Computed values

r2SCAN run on tetragonal LaMg4Ge2 in P42/mnm finished: Mg NQCC (absolute value) = 1.62 MHz, highest Mg NQR frequency = 0.486 MHz, principal EFG component Vzz at the Ge site = 5.74 ×10²¹ V/m², germanium electric field gradient (EFG) asymmetry parameter = 0.23, Ge NQCC (absolute value) = 27.2 MHz, highest Ge NQR frequency = 4.52 MHz
r2SCAN run on hexagonal GdCuPb in P63mc (remark: metallic, and in good metals electrons carry most of the heat) finished: Pugh's ductility index (B/G) = 1.54, longitudinal sound velocity vL = 3.67 km s⁻¹, transverse sound velocity = 2.17 km s⁻¹, Debye sound velocity vD = 2.40 km s⁻¹, θD = 252 K, lower limit of lattice thermal conductivity = 0.55 W m⁻¹ K⁻¹
r2SCAN+rVV10 run on orthorhombic CsNiUSe3 in Cmcm finished: average Bader volume per Cs atom = 36.3 Å^3, average Bader volume per Ni atom = 14.3 Å^3, average Bader volume per U atom = 20.1 Å^3, average Bader volume per Se atom = 32.8 Å^3
r2SCAN+rVV10 run on MgSn4As5 in P3m1 finished: n(Sn 5s) per atom summed over filled states = 1.5, normalized first moment of the occupied Sn 5s projected density of states about EF = -7.41 eV, n(Sn 5p) per atom summed over filled states = 2.2, n(As 4s) per atom summed over filled states = 1.7, normalized first moment of the occupied As 4s projected density of states about EF = -10.88 eV, n(As 4p) per atom summed over filled states = 3.8